Simulation summary

1. O-vacancy defect near the interface of an amorphous HfO2 film on amorphous In3GaZn2O8, 1.2 Å into the amorphous In3GaZn2O8 from interface 1, total charge 0, reaction: the O vacancy + H2 → 2 H on its cations: DFT-r2SCAN (remark: one path at one site in one model; not checked against measurements) formation energy of the initial state from the neutral site and gas-phase H2 0.31 eV, saddle-point energy relative to the neutral site and H2 at infinite separation 1.48 eV, formation energy of the final state from the neutral site and gas-phase H2 -0.08 eV
2. normal Si-Si bond in the near-interface region of SiO2 on (001)-oriented Si (model 3), 1.6 Å into the Si from interface 1, total charge 0, reaction: Si-Si + H2 → Si-H + H-Si: r2SCAN+rVV10 (remark: one path at one site in one model; the reactants have a lower arrangement; not checked against measurements) formation energy of the initial state from the neutral site and gas-phase H2 0.71 eV
3. oxygen vacancy near the Al2O3/Ge(001) interface, 0.4 Å into the amorphous Al2O3 from interface 1, the upper (001) face of Ge against Al2O3, total charge 0, reaction: among the atoms of the O vacancy + H2, a step that breaks Ge-H, Ge-H and Al-O and forms Ge-H, Ge-H, Ge-O, O-Al, Al-O and Al-H: DFT-HSE06 (remark: one path at one site in one model; not checked against measurements) formation energy of the initial state from the neutral site and gas-phase H2 0.53 eV, formation energy of the final state from the neutral site and gas-phase H2 1.09 eV
4. O-vacancy defect near the interface of an amorphous Al2O3 film on amorphous InGa3Zn2O8, 5.1 Å into the amorphous Al2O3 from interface 2, total charge 0, reaction: the O vacancy + H2 → 2 H on its cations: DFT-HSE06 (remark: one path at one site in one model; the reactants have a lower arrangement; not checked against measurements) formation energy of the initial state from the neutral site and gas-phase H2 0.67 eV
5. regular indium-oxygen bond near the interface of amorphous Al2O3 on amorphous InGaZn4O7, 2.0 Å into the amorphous InGaZn4O7 from interface 2, total charge 0, reaction: In-O + H2 → In-H + H-O: DFT-r2SCAN (remark: one path at one site in one model; not checked against measurements) formation energy of the initial state from the neutral site and gas-phase H2 0.52 eV, saddle-point energy relative to the neutral site and H2 at infinite separation 1.30 eV, formation energy of the final state from the neutral site and gas-phase H2 0.81 eV
6. O-vacancy defect near the interface of an amorphous HfO2 film on amorphous InGaZn4O7, 6.7 Å into the amorphous InGaZn4O7 from interface 1, total charge 0, reaction: the O vacancy + H2 → 2 H on its cations: r2SCAN+rVV10 (remark: one path at one site in one model; not checked against measurements) formation energy of the initial state from the neutral site and gas-phase H2 0.31 eV, saddle-point energy relative to the neutral site and H2 at infinite separation 1.80 eV, formation energy of the final state from the neutral site and gas-phase H2 1.10 eV
7. an O vacancy near the interface of amorphous Al2O3 on ZnO(11-20), 0.5 Å into the ZnO from interface 1, total charge 0, reaction: the O vacancy + H2 → 2 H on its cations: r2SCAN+rVV10 (remark: one path at one site in one model; the H2 is bound to the site; not checked against measurements) formation energy of the initial state from the neutral site and gas-phase H2 0.47 eV, saddle-point energy relative to the neutral site and H2 at infinite separation 1.18 eV, formation energy of the final state from the neutral site and gas-phase H2 -0.21 eV
8. an O vacancy near the interface of amorphous Al2O3 on amorphous In3GaZn2O8, 0.6 Å into the amorphous In3GaZn2O8 from interface 2, total charge 0, reaction: the O vacancy + H2 → 2 H on its cations: r2SCAN+rVV10 (remark: one path at one site in one model; not checked against measurements) formation energy of the initial state from the neutral site and gas-phase H2 0.40 eV
9. single O vacancy in the near-interface region of an amorphous Al2O3/(-201)-oriented β-Ga2O3 structure, 1.1 Å into the β-Ga2O3 from interface 1, total charge 0, reaction: the O vacancy + H2 → 2 H on its cations: HISS (remark: one path at one site in one model; not checked against measurements) formation energy of the initial state from the neutral site and gas-phase H2 2.45 eV, saddle-point energy relative to the neutral site and H2 at infinite separation 2.68 eV, formation energy of the final state from the neutral site and gas-phase H2 1.25 eV
10. O vacancy near the o-HfO2(100)/a-SiO2 interface, 0.7 Å into the orthorhombic HfO2 from interface 1, total charge 0, reaction: among the atoms of the O vacancy + H2, a step that breaks O-Si and forms Hf-O and Hf-H: DFT-r2SCAN (remark: one path at one site in one model; the start was held apart, and is no minimum; not checked against measurements) formation energy of the initial state from the neutral site and gas-phase H2 -0.22 eV
11. intact In–O bond close to the interface between amorphous SiO2 and the amorphous InGaZnO4 beneath it (model 2), 0.2 Å into the amorphous SiO2 from interface 2, total charge 0, reaction: In-O + H2 → In-H + H-O: DFT-r2SCAN (remark: one path at one site in one model; may include a change elsewhere in the stack; not checked against measurements) formation energy of the initial state from the neutral site and gas-phase H2 -0.02 eV, saddle-point energy relative to the neutral site and H2 at infinite separation 1.30 eV, formation energy of the final state from the neutral site and gas-phase H2 1.13 eV
12. O vacancy in the near-interface region of SiO2 on strained Si0.75Ge0.25(001) (matched to Si), 2.0 Å into the amorphous SiO2 from interface 1, total charge 0, reaction: Si-Si + H2 → Si-H + H-Si: DFT-HSE06 (remark: one path at one site in one model; may include a change elsewhere in the stack; the reactants have a lower arrangement; not checked against measurements) formation energy of the initial state from the neutral site and gas-phase H2 0.29 eV
13. an O vacancy near the interface of Al2O3 on GaN(0001), 4.8 Å into the amorphous Al2O3 from interface 1, the Ga face, (0001), of GaN against Al2O3, total charge 0, reaction: the O vacancy + H2 → 2 H on its cations: DFT-r2SCAN (remark: one path at one site in one model; not checked against measurements) formation energy of the initial state from the neutral site and gas-phase H2 1.08 eV, saddle-point energy relative to the neutral site and H2 at infinite separation 2.06 eV, formation energy of the final state from the neutral site and gas-phase H2 -0.08 eV
14. regular Si-O bond near the interface of HfO2/SiO2 on Si(001), 1.7 Å into the amorphous SiO2 from interface 1, the upper (001) face of Si against SiO2, total charge 0, reaction: among the atoms of Si-O + H2, a step that breaks Hf-H and H-H and forms O-H and Si-H: RPBE (remark: one path at one site in one model; not checked against measurements) formation energy of the initial state from the neutral site and gas-phase H2 0.00 eV, formation energy of the final state from the neutral site and gas-phase H2 2.00 eV
15. O-vacancy defect near the interface of an amorphous HfO2 film on amorphous Al2O3, 1.9 Å into the amorphous Al2O3 from interface 1, total charge 0, reaction: the O vacancy + H2 → 2 H on its cations: HISS (remark: one path at one site in one model; not checked against measurements) formation energy of the initial state from the neutral site and gas-phase H2 -0.14 eV, saddle-point energy relative to the neutral site and H2 at infinite separation 0.87 eV, formation energy of the final state from the neutral site and gas-phase H2 -1.39 eV
16. oxygen vacancy near the HfO2/Si(001) interface, 0.3 Å into the amorphous HfO2 from interface 1, the upper (001) face of Si against HfO2, total charge 0, reaction: among the atoms of the O vacancy + H2, a step that breaks Si-H, Si-H and O-Hf and forms Si-H and Si-H: HISS (remark: one path at one site in one model; not checked against measurements) formation energy of the initial state from the neutral site and gas-phase H2 0.15 eV, formation energy of the final state from the neutral site and gas-phase H2 0.44 eV
17. regular hafnium-oxygen bond near the interface of amorphous HfO2 on amorphous In2O3, 1.5 Å into the amorphous HfO2 from interface 2, total charge 0, reaction: among the atoms of Hf-O + H2, a step that breaks In-O, In-O, In-O, In-O, In-O, O-Hf and H-H and forms In-O, In-O, In-O, In-O, In-O, In-O, In-O, O-H and O-H: RPBE (remark: one path at one site in one model; an end point may not be fully relaxed; may include a change elsewhere in the stack; not checked against measurements) formation energy of the initial state from the neutral site and gas-phase H2 1.07 eV
18. regular C-C bond near the SiO2/4H-SiC interface (polar faces, model 4), 1.1 Å into the 4H-SiC from interface 1, the Si face, (0001), of 4H-SiC against SiO2, total charge 0, reaction: C-C + H2 → C-H + H-C: r2SCAN+rVV10 (remark: one path at one site in one model; not checked against measurements) formation energy of the initial state from the neutral site and gas-phase H2 0.03 eV, saddle-point energy relative to the neutral site and H2 at infinite separation 3.58 eV, formation energy of the final state from the neutral site and gas-phase H2 0.25 eV
19. regular zirconium-oxygen bond near the interface of amorphous ZrO2 on amorphous SiO2, 2.1 Å into the amorphous ZrO2 from interface 1, total charge 0, reaction: Zr-O + H2 → Zr-H + H-O: DFT-r2SCAN (remark: one path at one site in one model; not checked against measurements) formation energy of the initial state from the neutral site and gas-phase H2 -0.01 eV, saddle-point energy relative to the neutral site and H2 at infinite separation 2.24 eV, formation energy of the final state from the neutral site and gas-phase H2 1.91 eV
20. regular hafnium-oxygen bond near the interface of amorphous HfO2 on amorphous InGa3Zn2O8, 1.7 Å into the amorphous HfO2 from interface 1, total charge 0, reaction: Hf-O + H2 → Hf-H + H-O: DFT-HSE06 (remark: one path at one site in one model; not checked against measurements) formation energy of the initial state from the neutral site and gas-phase H2 0.43 eV, saddle-point energy relative to the neutral site and H2 at infinite separation 1.73 eV, formation energy of the final state from the neutral site and gas-phase H2 1.02 eV
21. O-vacancy defect near the interface of an amorphous Al2O3 film on amorphous InGaZnO4, 5.1 Å into the amorphous Al2O3 from interface 2, total charge 0, reaction: the O vacancy + H2 → 2 H on its cations: DFT-r2SCAN (remark: one path at one site in one model; not checked against measurements) formation energy of the initial state from the neutral site and gas-phase H2 0.80 eV, saddle-point energy relative to the neutral site and H2 at infinite separation 1.37 eV, formation energy of the final state from the neutral site and gas-phase H2 -0.29 eV
22. O-vacancy defect near the interface of an amorphous Al2O3 film on amorphous SiO2, 1.2 Å into the amorphous Al2O3 from interface 1, total charge 0, reaction: the O vacancy + H2 → 2 H on its cations: DFT-r2SCAN (remark: one path at one site in one model; not checked against measurements) formation energy of the initial state from the neutral site and gas-phase H2 1.24 eV, saddle-point energy relative to the neutral site and H2 at infinite separation 1.49 eV, formation energy of the final state from the neutral site and gas-phase H2 -1.21 eV
23. regular B-N bond near the interface of h-BN on monolayer WSe2, 1.9 Å into the h-BN from interface 1, total charge 0, reaction: among the atoms of B-N + H2, a step that breaks H-H and forms B-H and N-H: HSE06+D3(BJ) (remark: one path at one site in one model; may include a change elsewhere in the stack; not checked against measurements) formation energy of the initial state from the neutral site and gas-phase H2 1.15 eV, formation energy of the final state from the neutral site and gas-phase H2 2.46 eV
24. regular Si-O bond near the interface of HfO2/SiO2 on Si0.75Ge0.25(001) strained to Si, 0.5 Å into the amorphous SiO2 from interface 1, the upper (001) face of Si0.75Ge0.25 against SiO2, total charge 0, reaction: Si-O + H2 → Si-H + H-O: HISS (remark: one path at one site in one model; may include a change elsewhere in the stack; the reactants have a lower arrangement; not checked against measurements) formation energy of the initial state from the neutral site and gas-phase H2 0.12 eV